Sr2Zn3 (space group Cmcm) was studied in r2SCAN, where its reflectivity at 450 nm equals 63 %, its reflectivity at 550 nm equals 71 %, its reflectivity at 633 nm equals 70 % and its reflectivity at 650 nm equals 70 %.
Within r2SCAN, Nb4CoNi (space group P4/mcc) is found to have a reflectivity at 450 nm of 58 %, a reflectivity at 550 nm of 60 %, a reflectivity at 633 nm of 63 % and a reflectivity at 650 nm of 64 %.
Within r2SCAN, MgZr4Ir5 (space group P4/mmm) is found to have a reflectivity at 450 nm of 42 %, a reflectivity at 550 nm of 43 %, a reflectivity at 633 nm of 52 % and a reflectivity at 650 nm of 55 %.
Within r2SCAN, CaAu2In2 (space group P21/m) is found to have a reflectivity at 450 nm of 65 %, a reflectivity at 550 nm of 66 %, a reflectivity at 633 nm of 65 % and a reflectivity at 650 nm of 65 %.
CaPd4ZnSb2 (space group R-3m) was studied in r2SCAN, where its reflectivity at 450 nm equals 42 %, its reflectivity at 550 nm equals 53 %, its reflectivity at 633 nm equals 55 % and its reflectivity at 650 nm equals 55 %.
Within r²SCAN+rVV10, Y4SnTeSe2 (space group P2/m) is found to have a reflectivity at 450 nm of 34 %, a reflectivity at 550 nm of 33 %, a reflectivity at 633 nm of 33 % and a reflectivity at 650 nm of 32 %.
Mg3Cu2Al7 (space group R-3m) was studied in r2SCAN, where its reflectivity at 450 nm equals 81 %, its reflectivity at 550 nm equals 80 %, its reflectivity at 633 nm equals 79 % and its reflectivity at 650 nm equals 79 %.
FeRh4Zn2Sn (space group P4/mmm) was studied in r2SCAN, where its reflectivity at 450 nm equals 58 %, its reflectivity at 550 nm equals 54 %, its reflectivity at 633 nm equals 54 % and its reflectivity at 650 nm equals 54 %.
La4CNF2 (space group P2/m) was studied in r2SCAN, where its reflectivity at 450 nm equals 17 %, its reflectivity at 550 nm equals 22 %, its reflectivity at 633 nm equals 35 % and its reflectivity at 650 nm equals 37 %.
Rh3InGa2 (space group P4/mmm) was studied in r2SCAN, where its reflectivity at 450 nm equals 47 %, its reflectivity at 550 nm equals 48 %, its reflectivity at 633 nm equals 49 % and its reflectivity at 650 nm equals 50 %.
Within r2SCAN, Ce2SnO2 (space group I4/mmm) is found to have a reflectivity at 450 nm of 17 %, a reflectivity at 550 nm of 45 %, a reflectivity at 633 nm of 42 % and a reflectivity at 650 nm of 41 %.
PuCm2O6 (space group P-3m1) was studied in r²SCAN+U, where its reflectivity at 450 nm equals 17 %, its reflectivity at 550 nm equals 21 %, its reflectivity at 633 nm equals 24 % and its reflectivity at 650 nm equals 25 %.
Ag2Zn5 (space group R-3m) was studied in r2SCAN, where its reflectivity at 450 nm equals 75 %, its reflectivity at 550 nm equals 71 %, its reflectivity at 633 nm equals 74 % and its reflectivity at 650 nm equals 75 %.
Within r2SCAN, WMnCo (space group Imma) is found to have a reflectivity at 450 nm of 59 %, a reflectivity at 550 nm of 59 %, a reflectivity at 633 nm of 59 % and a reflectivity at 650 nm of 60 %.
SrPd5Bi2 (space group Immm) was studied in r2SCAN, where its reflectivity at 450 nm equals 47 %, its reflectivity at 550 nm equals 54 %, its reflectivity at 633 nm equals 58 % and its reflectivity at 650 nm equals 58 %.
Mg4PdAg (space group F-43m) was studied in r2SCAN, where its reflectivity at 450 nm equals 75 %, its reflectivity at 550 nm equals 77 %, its reflectivity at 633 nm equals 78 % and its reflectivity at 650 nm equals 78 %.
Within r2SCAN, Y2ScHfP4 (space group P2/m) is found to have a reflectivity at 450 nm of 40 %, a reflectivity at 550 nm of 38 %, a reflectivity at 633 nm of 34 % and a reflectivity at 650 nm of 33 %.
Ta4W5 (space group P-3m1) was studied in r2SCAN, where its reflectivity at 450 nm equals 52 %, its reflectivity at 550 nm equals 54 %, its reflectivity at 633 nm equals 56 % and its reflectivity at 650 nm equals 56 %.
Sc3Mg4Pd4 (space group Immm) was studied in r2SCAN, where its reflectivity at 450 nm equals 46 %, its reflectivity at 550 nm equals 63 %, its reflectivity at 633 nm equals 68 % and its reflectivity at 650 nm equals 69 %.
Eu3TaAs3O (space group Pnma) was studied in r²SCAN+rVV10, where its reflectivity at 450 nm equals 31 %, its reflectivity at 550 nm equals 30 %, its reflectivity at 633 nm equals 29 % and its reflectivity at 650 nm equals 29 %.
Within r2SCAN, LaRuGa (space group C2/m) is found to have a reflectivity at 450 nm of 47 %, a reflectivity at 550 nm of 49 %, a reflectivity at 633 nm of 49 % and a reflectivity at 650 nm of 49 %.
Within r2SCAN, Ag5Ge2O6 (space group P-31m) is found to have a reflectivity at 450 nm of 21 %, a reflectivity at 550 nm of 17 %, a reflectivity at 633 nm of 21 % and a reflectivity at 650 nm of 22 %.
Ag2SbS3 (space group Imm2) was studied in r²SCAN+rVV10, where its reflectivity at 450 nm equals 28 %, its reflectivity at 550 nm equals 24 %, its reflectivity at 633 nm equals 28 % and its reflectivity at 650 nm equals 29 %.
Within r2SCAN, Sr4Rh2Ga3 (space group C2/m) is found to have a reflectivity at 450 nm of 42 %, a reflectivity at 550 nm of 46 %, a reflectivity at 633 nm of 54 % and a reflectivity at 650 nm of 56 %.